compound; space group; case; method; ionization potential (IP) [eV]
In₃Ga₂P₂As₃(010) surface; Cm, no. 8; 4.1 Å thick film; HISS; 5.94
barite (barium sulfate); -; (100) surface plane, 13.3 Å thick film; r2SCAN+D3(BJ)-ATM; 5.25